First-principles data

## orthorhombic barium disilicide(100), Ba-terminated, with Si beneath
r²SCAN results
surface energy γ: 0.53 J/m^2

## TlTbSe₂(0001) (R3̄m, #166), terminated by half a plane of Tl, with Se beneath
r²SCAN+rVV10 results
surface energy γ: 0.33 J/m^2

## TaW₂Mo(011) (Immm, #71), terminated by half a plane of Mo, with W beneath
r²SCAN results
surface energy γ: 3.75 J/m^2

## Ba₂ZnS₃(001) (Pnma, #62), Ba-terminated, with S beneath
r²SCAN+rVV10 results
surface energy γ: 0.74 J/m^2

## LuV₂O₆(100) (P1̄, #2), O-terminated, with O and V beneath
r²SCAN+U results
surface energy γ: 0.81 J/m^2

## Cu₆MgO₈(110) (Fm3̄m, #225), terminated by half a plane of O, with half a plane of Cu, half a plane of O and Cu₂MgO₄ beneath
r²SCAN results
surface energy γ: 0.98 J/m^2

## ScAl₃C₃(101̄0) (P6₃/mmc, #194), terminated by Al₂C (out of Al₃C₃), with AlC₂ (out of Al₃C₃) and 2 Sc beneath
r²SCAN results
surface energy γ: 2.06 J/m^2

## SrZnPdF₆(112̄0) (P312, #149), F-terminated, with F and F beneath
r²SCAN results
surface energy γ: 0.55 J/m^2

## CaFe2As2 (I4/mmm), (103) surface, ending in Fe over As
r²SCAN results
surface energy γ: 0.68 J/m^2

## MgNb₂O₄(011) (Pbcm, #57), terminated by half a plane of Nb, with 2 O beneath
r²SCAN results
surface energy γ: 2.05 J/m^2

## PuIn₃(110) (Pm3̄m, #221), terminated by half a plane of PuIn, with 2 In beneath
r²SCAN results
surface energy γ: 1.07 J/m^2

## Hf2AsSe2 (R-3m), (0001) surface, ending in Se over Hf
r²SCAN+rVV10 results
surface energy γ: 0.18 J/m^2

## URh2Ge2 (I4/mmm), (103) surface, ending in Rh over Ge
r²SCAN results
surface energy γ: 1.13 J/m^2

## antifluorite lithium selenide(110), terminated by half a plane of Li₂Se, with Li₂Se beneath
r²SCAN results
surface energy γ: 0.45 J/m^2

## La3HfBi5 (P63/mcm), (11-20) surface, ending in Bi over 2 La
r²SCAN+rVV10 results
surface energy γ: 0.82 J/m^2

## CeAu₄Zn₂(211) (I4/mmm, #139), Au-terminated, with Zn beneath
r²SCAN results
surface energy γ: 0.97 J/m^2

## terbium orthoferrite(001) (Pnma, #62), terminated by 2 O, with O beneath
r²SCAN+U results
surface energy γ: 1.52 J/m^2

## PdTe₅(101̄) (P2/m, #10), terminated by half a plane of Te, with Te and PdTe₂ beneath
r²SCAN+rVV10 results
surface energy γ: 0.43 J/m^2

## rock-salt calcium sulfide(210), terminated by half a plane of CaS, with CaS beneath
r²SCAN results
surface energy γ: 0.85 J/m^2

## face-centered cubic palladium(100), Pd-terminated, with Pd beneath
r²SCAN results
surface energy γ: 1.75 J/m^2
experiment: Pd (fcc, Fm-3m): mean surface energy 2.1 J/m²

## Re3S4Br (P21/c), (001) surface, ending in Br over S, ReS2 and 2 Re
r²SCAN results
surface energy γ: 0.27 J/m^2

## Fe5Ga (Cmmm), (110) surface, ending in half a plane of Ga over Fe
r²SCAN results
surface energy γ: 2.29 J/m^2

## rutile-type PdF2 (P42/mnm), (100) surface, ending in F over Pd
r²SCAN results
surface energy γ: 0.75 J/m^2

## Zr₄NbC₅(110) (I4/mmm, #139), Zr₄NbC₅-terminated, with Zr₄NbC₅ beneath
r²SCAN results
surface energy γ: 1.57 J/m^2